DFT results

Ir-site Cl at the [1-10] symmetric tilt Σ3 (111) grain boundary in CsCl-type IrAl, Γ = 1/0.62 atoms/nm² by GGA-PBEsol (remark: not checked against measurements; the solute relaxes over 1 Å off that site) -> solute binding energy at the most stable site relative to a substitutional site in bulk IrAl, negative if bound -2.59 eV